DFT results

| Formula | Space group | Case | Functional | Remark | Result |
|---|---|---|---|---|---|
| ZrTiCrN3 | I4mm, #107 | (110) slab, 8.7 Å thick | LDA | doubtful: it includes the strain energy of another functional's geometry | surface energy 1.61 J/m² |
| Ni3Pt4Co2 | C2/m, #12 | - | PBEsol | - | longitudinal speed of sound in a polycrystal 4.857 km/s; transverse speed of sound in a polycrystal 2.381 km/s; elastic Debye temperature 341.0 K |
| Pt5Ba2Si | I4mm, #107 | lead replacing silicon, 1/4 substitution | rev-vdW-DF2 | doubtful: it includes the strain energy of another functional's geometry | substitution energy 1.98 eV |
| TiZrO4 | C2/m, #12 | (001) slab, 21.7 Å thick | PBEsol | - | ionization potential 6.28 eV |
| Nb2Ba4O9 | P63/m, #176 | tantalum replacing niobium, 1/4 substitution | PBEsol | - | substitution energy -0.58 eV |
| In2Pt3 | P63/mmc, #194 | germanium replacing indium (site 1 of 3), 1/16 substitution | optB88-vdW | - | density of states within about 0.4 eV of the Fermi level 0.226 states/eV per atom |
| Zn2HgCdS4 | Pm, #6 | copper replacing cadmium, 1/4 substitution | DD-RSH-CAM | doubtful | calculated widest gap near the Fermi level 2.396 eV |
| GaZnAu4Sc2 | R-3m, #166 | - | PET-OMat-S (machine-learned potential) | - | energy of formation -0.63 eV per atom |
| V5GaB2 | I4/mcm | neutral V vacancy (14-fold site), 32-atom cell | PBEsol | - | density of states within about 0.4 eV of the Fermi level 0.605 states/eV per atom |
| NdSF | P4/nmm, #129 | (100) slab, 5.8 Å thick | HSE06 | - | ionization potential 5.83 eV |
| AlCu3La2 | P63/mmc, #194 | (10-10) slab, 4.8 Å thick | HSE06 | doubtful: it includes the strain energy of another functional's geometry | surface energy 0.93 J/m² |
| Ag3Ti3S8 | R-3m, #166 | neutral sulfur monovacancy (next to 1 Ag and 3 Ti), pure-element reservoirs, 28-atom supercell | BLYP | doubtful: it includes the strain energy of another functional's geometry | defect formation energy 2.83 eV |
| PbSr4S5 | I4/mmm, #139 | (100) slab, 6.3 Å thick | GAM | - | electron affinity 3.67 eV |
| B8 MgTe | - | strontium replacing magnesium, 1/24 substitution | LAK | doubtful: it includes the strain energy of another functional's geometry | substitution energy -1.45 eV |
| FeOsLa2Si4 | Pm, #6 | - | MACE-MPA-0 (machine-learned potential) | - | volume 18.8 Å³ per atom |
| SnMg2SiN4 | I-4, #82 | aluminum replacing silicon, doped at 1 in 4, biaxially strained by -1.5% in the (001) plane | PBEsol | - | substitution energy 2.36 eV |